{"formula": "cubic Al", "sg": "Fm-3m", "case": "P–vacancy complex, P coordinated by 12 Al", "xc": "PBEsol on rescaled r²SCAN geometries", "remark": "not checked against measurements", "binding energy of interstitial P to the vacancy (positive if they attract, without zero-point energy) [eV]": 2.50, "binding energy of interstitial P to the vacancy (positive if they attract, with zero-point energy from r2SCAN) [eV]": 2.54}
{"formula": "orthorhombic IrSi", "sg": "Pnma", "case": "one P atom captured by the Ir monovacancy, 5-fold Ir-coordinated P, one Si atom transferred from the Si to the Ir sublattice", "xc": "r2SCAN", "remark": "not checked against measurements; the lowest interstitial has a host atom off its site, which may take a high barrier to reach; in the undisturbed crystal it would dissolve less, bind to vacancies more strongly and perhaps move faster", "binding energy of interstitial P to the vacancy (positive if they attract, without zero-point energy) [eV]": 1.87, "binding energy of interstitial P to the vacancy (positive if they attract, with zero-point energy) [eV]": 1.87}
{"formula": "cubic TaC", "sg": "Fm-3m", "case": "one P atom captured by the C monovacancy, P coordinated by 6 Ta", "xc": "PBEsol on rescaled r²SCAN geometries", "remark": "not checked against measurements; the small cell strains the interstitial, raising its energy", "binding energy of interstitial P to the vacancy (positive if they attract, without zero-point energy) [eV]": 5.27, "binding energy of interstitial P to the vacancy (positive if they attract, with zero-point energy from r2SCAN) [eV]": 5.27}
{"formula": "WC", "sg": "P-6m2", "case": "P trapped at a vacancy of C, P next to 6 W and 8 C", "xc": "r2SCAN", "remark": "not checked against measurements; the small cell strains the interstitial, raising its energy", "binding energy of interstitial P to the vacancy (positive if they attract, without zero-point energy) [eV]": 7.44, "binding energy of interstitial P to the vacancy (positive if they attract, with zero-point energy) [eV]": 7.44}
{"formula": "tetragonal IrO2", "sg": "P42/mnm", "case": "one P atom captured by the O monovacancy, P with 3 Ir and 1 O neighbors", "xc": "PBEsol on rescaled r²SCAN geometries", "remark": "not checked against measurements", "binding energy of interstitial P to the vacancy (positive if they attract, without zero-point energy) [eV]": 3.09, "binding energy of interstitial P to the vacancy (positive if they attract, with zero-point energy from r2SCAN) [eV]": 3.12}